Calculated properties

## VPd5Cu4 [P4/mmm]
DFT-PBEsol results
formation energy: -0.13 eV/atom

## In2Bi2Te5 [P-3m1, No. 164], Pb substitutional on In (Pb(In)), sublattice concentration 1/8
DFT (LDA) results
remark: doubtful: it includes the strain energy of another functional's geometry
substitution energy: 0.06 eV

## Nb9Mo7 [Pm-3m, No. 221], Hf substitutional on Mo (Hf(Mo)) (site 2 of 3), sublattice concentration 1/14
DFT-r2SCAN results
lattice parameter along the a axis: 6.476 Å
⟨d_NN⟩ (dopant site, 8-fold coordination): 2.866 Å
change in cell volume per atom: 0.988 %

## InAl5 [P4/mmm], (110) surface, 8.3 Å film
DFT-HSE06 results
work function: 4.24 eV

## HfPd2Si2 [I4/mmm], (100) surface, 3.9 Å film
PBEsol+DMFT results
largest lasting magnetic moment of any d shell in the paramagnetic regime: 0.000 μB
largest instantaneous d-shell magnetic moment: 0.727 μB
quasiparticle mass enhancement: 1.008

## Pt2In3(10-10) surface [P-3m1, No. 164], film thickness 7.9 Å
DFT (LDA) results
average DOS within approximately ±0.2 eV of the Fermi level: 0.329 states/eV per atom

## Sc2In3(100) surface [P4/m, No. 83], film thickness 3.5 Å
DFT-r2SCAN results
work function: 3.86 eV

## 2H-tin disulfide [P-3m1, No. 164], neutral S antisite on the Sn site (S(Sn)), 27-atom simulation cell, S-rich chemical potentials
SevenNet-0+D3(BJ) (machine-learned potential) results
formation energy: 1.47 eV

## Ca3Hg2As2P2 [Cm, No. 8]
DFT-r2SCAN results
average DOS within approximately ±0.4 eV of the Fermi level: 0.078 states/eV per atom
ΔE_mix vs. C2/m Ca3Hg2As4 and C2/m Ca3Hg2P4: 7.903 meV/atom

## ordered Cd0.8Hg0.2S0.6Te0.4 [Cm, No. 8]
DFT-r2SCAN results
CBM effective mass: 0.09 m0

## TaMoN [P4/nmm, No. 129], Ag substitutional on Ta (Ag(Ta)), sublattice concentration 1/8
DFT-PBEsol results
substitution energy: 4.26 eV

## Zr4NiGa(101) surface [P4/mcc, No. 124], film thickness 8.2 Å
DFT-HSE06 results
remark: doubtful: it includes the strain energy of another functional's geometry
specific surface energy: 1.74 J/m2

## Cs2MgSnTe4(100) surface [I-42m, No. 121], film thickness 9.0 Å
DFT-r2SCAN results
calculated smallest direct gap: 1.907 eV

## CaAg2S2(11-20) surface [P-3m1, No. 164], film thickness 10.3 Å
DFT-HSE06 results
calculated VBM–CBM gap: 1.94 eV

## ordered AlP0.25As0.75 [R3m, No. 160], neutral P antisite on the As site (P(As)) (site 1 of 3), supercell size: 32 atoms, reference: pure elements
rSCAN results
remark: doubtful: it includes the strain energy of another functional's geometry
formation energy: -0.23 eV

## V2MoMn [Pmma, No. 51]
PBEsol+SOC results
average DOS within approximately ±0.4 eV of the Fermi level: 0.643 states/eV per atom